GeLiMgNaO₄ (space group C2/m), superlattice, 2/2 stacking by DFT (PBEsol) -> E_f -2.10 eV/atom
CoGe₂LaNi (space group P4/nmm), superlattice, 1/1 stacking by DFT (PBE) -> E_f -0.63 eV/atom